## L10 NiFe, substitutional gold impurity at the nickel site (Au(Ni)), 1 in 16
r2SCAN results
N(E) within ~0.4 eV of EF: 0.608 states/eV per atom
electron spin polarization in an energy window around EF: -55.51 %
total magnetic moment per cell: 56.14 μ_B
largest atomic spin magnetic moment: 2.994 μ_B

## Au1 Bi1 Mg1 Te3 in P2_1/m
HSE06 results
N(E) within ~0.4 eV of EF: 0.184 states/eV per atom

## Hf1 Ru3 Zr2 in P4/mmm, substitutional tungsten impurity at the hafnium site (W(Hf)), 1 in 4
r2SCAN-L results
N(E) within ~0.4 eV of EF: 0.564 states/eV per atom

## Ge6 Hf5 Ti5 in Amm2, neutral oxygen at an interstitial site (O(i)), 32-atom cell
HSE06 results
N(E) within ~0.4 eV of EF: 0.378 states/eV per atom

## N3 Nb1 Ta1 V1 in P3m1, substitutional carbon impurity at the nitrogen site (C(N)) (next to 3 Nb and 3 Ta), 16.7% C
revTPSS results
N(E) within ~0.4 eV of EF: 0.326 states/eV per atom

## Ga1 O6 Sr2 Ti1 in Fm-3m
PBEsol results
N(E) within ~0.4 eV of EF: 0.581 states/eV per atom

## NbO in Pm-3m
AM05 results
N(E) within ~0.4 eV of EF: 0.414 states/eV per atom

## In1 Zr3 in P6_3/mmc, neutral zirconium on the indium site (Zr(In)) (site 1 of 2), 32-atom cell
WC results
remark: doubtful: the average over energy may be far from the value at the Fermi level itself, and can even change the other way
N(E) within ~0.4 eV of EF: 1.046 states/eV per atom

## NbMnRh6 in P4/mmm
r2SCAN results
N(E) within ~0.4 eV of EF: 0.880 states/eV per atom
electron spin polarization in an energy window around EF: 13.87 %
largest atomic spin magnetic moment: 3.953 μ_B

## Ba2 Ir1 N1 Zn1 in P4/mmm, substitutional copper impurity at the zinc site (Cu(Zn)), 16.7% Cu
optPBE-vdW results
N(E) within ~0.4 eV of EF: 0.537 states/eV per atom

## Zr3InC in C2/m, neutral Zr vacancy (15-fold site), 30-atom cell
PBEsol results
N(E) within ~0.4 eV of EF: 0.692 states/eV per atom

## Pt2 Si3 in P6_3/mmc
r2SCAN results
N(E) within ~0.4 eV of EF: 0.253 states/eV per atom